Formula  Space group  Case  Theory  Volume [A^3/atom]
ordered Hg0.5Zn0.5S0.5Se0.5  P63mc  -  SCAN  24
La2STeH2  P-3m1  -  PET-MAD-S 1.6+D3(BJ) (machine-learned potential)  20
Ti4CoCu3  I4mm  +1.6% equibiaxial strain in (001)  SevenNet-l3i5 (machine-learned potential)  14
Ba2Li6In  P-3m1  [0001] axis strained uniaxially by +3%  PBEsol  28